Computed values

compound  space group  system  functional  remark  formation enthalpy [eV]
La₃SO₃  R3̄  neutral sulfur vacancy, pure-element reservoirs, 28-atom supercell  LDA  doubtful: it includes the strain energy of another functional's geometry  5.3
CsMgInAs2  C2/m  neutral As vacancy (3-fold site), 30-atom cell, from the pure elements  HSE06  doubtful: it includes the strain energy of another functional's geometry  2.1
Ge₅Si₂C  Cmm2  neutral carbon vacancy, pure-element reservoirs, 32-atom supercell  PET-OMat-S (machine-learned potential)  doubtful: a label or description may not fit the structure that was computed  -0.6
K3OBr  P4/mbm  neutral K vacancy (10-fold site), 30-atom cell, from the pure elements  PBEsol  -  1.8
Zn₃S₂Se  Pm  neutral zinc vacancy (site 6 of 6), pure-element reservoirs, 24-atom supercell  HSE06  doubtful: it includes the strain energy of another functional's geometry  5.1
HfTiSe₃Te  Pm  neutral selenium vacancy (site 2 of 3), pure-element reservoirs, 24-atom supercell  optB88-vdW  doubtful: it includes the strain energy of another functional's geometry  2.9
IrAsTe  Pmn21  neutral Ir vacancy, 24-atom cell, from the pure elements  r2SCAN  -  3.3
Mg₂PdGa₈  P4/mmm  neutral palladium-on-magnesium antisite defect, pure-element reservoirs, 33-atom supercell  r2SCAN  -  -0.4